Calculated properties

Formula  Case  Theory  Remark  O 1s XPS binding energy shift (initial-state approximation) referenced to the mean of all O sites in the defect-free film [eV]  Initial-state O 1s core-level binding energy shift relative to the same atom in the defect-free structure [eV]
amorphous oxide with a metal composition of In:Ga:Zn = 2:1:1  O atom (bonded to 2 In and 2 Zn; 2.94 Å from the defect) at an O vacancy (charge 0; the missing O was bonded to 4 In; nearest metals In at 1.9 Å, In at 2.2 Å, In at 2.6 Å, In at 2.7 Å and Zn at 3.2 Å)  r²SCAN  not checked against measurements; a learned potential made the glass; with the core hole its sign may differ  -0.03  0.19